Simulation summary

| Crystal | Space group | System | experiment | Method | Remark | Result |
|---|---|---|---|---|---|---|
| germanium (111), monolayer hydrogen-terminated (one H per top Ge atom), after 0.8 H per nm² are replaced by fluorine | - | 1.25 nm² supercell | - | r2SCAN+rVV10 | - | q_F from Bader charge analysis, averaged over added F with 1 Ge in the first coordination shell -0.73 e; mean F-Ge bond length for added fluorine bonded to 1 Ge 1.767 angstrom |
| the aqueous conversion of [In(C2H3O2)3(H2O)3] (octahedral, singlet, ligand bound by 3 carboxyl O) to [In(C2H3O2)3(H2O)] (pentagonal bipyramidal, singlet, ligand bound by 6 carboxyl O) | - | balanced by liquid water; ligand, in any protonation state: acetate | - | ωB97M-V/SMD//B3LYP-D4 with 12 explicit outer waters and a learned potential's vibrations | not checked against measurements; unsure by about 10 kJ/mol | standard Gibbs energy difference (products − reactants) at 25 °C 25.0 kJ/mol |
| monoclinic ZrO2 | P21/c | Cl on O's site next to Y on Zr's site, charge -1, spin 1/2, on the O site with 3 Zr at a mean 2.09 Å, about C1 symmetry, nucleus: Cl with 2 Zr at 2.44 to 2.46 Å, 3 O at 2.62 to 2.75 Å and 1 Y at 2.67 Å, part of the defect, 2.46 Å from the atom with the most spin | - | DFT-HSE06 | the isotropic part lacks core polarization; in a test radical the isotropic part was over 25% off the all-electron value | smallest-magnitude principal value of the ³⁵Cl hyperfine tensor -1.98 MHz; principal component of A(³⁵Cl) with the second-largest magnitude -2.61 MHz; largest-magnitude principal value of the ³⁵Cl hyperfine tensor -3.44 MHz |
| cubic diamond (carbon) | - | substitutional Mn, charge 0, spin 1/2, about D2d symmetry, nucleus: Mn with 12 C at 1.76 to 2.57 Å, part of the defect and with the most spin | - | PBEsol on HSE06 geometries | not checked against measurements | manganese-55 quadrupolar coupling constant 75.8 MHz |
| Nb-substituted 2H-MoS2 (P63/mmc, 3.12% of Mo replaced, N_Nb = 5.8×10²⁰ cm⁻³) | - | non-SOC calculation, bulk layered phase, ordered array of charge-neutral dopants, undoped lattice constants from r2SCAN+rVV10 | - | r2SCAN on r2SCAN+rVV10 geometries | not checked against measurements | rms hole–impurity matrix element times supercell volume at momentum transfer 0.57 Å⁻¹, 0.48 eV from the band edge 84 eV Å³ |
| (113) cubic TiN surface | Fm-3m | unreconstructed, Ti-terminated (111) terraces, 2nd most stable step-edge termination (PBEsol, μ halfway between the elemental limits), lowest-coordinated atom Ti (CN = 3), +0.33 N per period vs. bulk-plus-terrace stoichiometry | TiN (Fm-3m): work function = 3.74 eV (approximate value) | r2SCAN+rVV10 on rescaled PBEsol geometries | not checked against measurements; run without spin, though a magnetic state lies lower | workfunction 3.50 eV |
| gold adatom on silver (110) | - | - | - | transition-state theory on r2SCAN+rVV10 | this method missed its lab check on barriers | rate constant k_hop(25 °C) per path, second easiest direction 1.5e-07 s⁻¹; rate constant k_hop(100 °C) per path, second easiest direction 0.0010 s⁻¹; rate constant k_hop(250 °C) per path, second easiest direction 25 s⁻¹; rate constant k_hop(400 °C) per path, second easiest direction 6600 s⁻¹ |
| Ga on Si's site near the interface of SiO2 on the polar faces of Al0.25Ga0.75N | - | 2.3 Å into the amorphous SiO2 from interface 1, the metal face, (0001), of Al0.25Ga0.75N against SiO2, at a site bonded to 4 O | - | HISS | one site in one model; a metastable level in HSE06; includes a wider rearrangement of the stack; the same calculation in HSE06 missed its lab check | 0/-1 trap level above the Al0.25Ga0.75N valence band edge 0.74 eV |